First-principles data

## Pb deposited on GaP(110)
r²SCAN with HSE06 band edges results
remark: this method failed a lab check: a barrier's change between two contacts on one III–V crystal; this method failed a lab check: a barrier's change between two nitrides or other such compounds on Si or Ge
Schottky barrier to the conduction band: 1.45 eV
Schottky barrier to the valence band: 0.783 eV